Calculations on a sheet of W2ReS3Se3 with DFT (PBE) (remark: doubtful) yield a density of states within about 0.2 eV of the Fermi level of 0.422 states/eV per atom and a spin polarisation near the Fermi level of 22.77 %.
With DFT (r2SCAN), we obtain for CuCdSn2O6 (space group R3) a density of states within about 0.2 eV of the Fermi level of 0.352 states/eV per atom, a spin polarisation near the Fermi level of -100 % and a largest spin moment on one atom of 0.672 μB.